Computed values

* michenerite (PdBiTe), (001)-oriented surface, 6.6 Å thick: optB88-vdW (remark: doubtful: it includes the strain energy of another functional's geometry) surface energy 0.6 J/m²
* Co₃Pt₄Cu [#123], (110)-oriented surface, 3.8 Å thick: EAM (force field) surface energy 2.6 J/m²
* K₂Hg₂AsSb [#156], (112̄0)-oriented surface, 9.3 Å thick: PBEsol surface energy 0.3 J/m²
* inverse trirutile WV₂O₆, (001)-oriented surface, 17.2 Å thick: HSE06 (remark: doubtful: it includes the strain energy of another functional's geometry) surface energy 1.8 J/m²
* ScIn₂AlN₄ [#82], (100)-oriented surface, 12.0 Å thick: PBEsol surface energy 2.8 J/m²
* CdZn₄SeTe₄ [#44], (100)-oriented surface, 4.3 Å thick: rev-vdW-DF2 (remark: doubtful: it includes the strain energy of another functional's geometry) surface energy 0.3 J/m²
* LaAl2Ge2 [P-3m1], (11-20) surface, 6.4 Å film: PBEsol surface energy 1.0 J/m²
* K₂CuNbSe₄ [#70], (010)-oriented surface, 16.7 Å thick: HISS (remark: doubtful: it includes the strain energy of another functional's geometry) surface energy 0.2 J/m²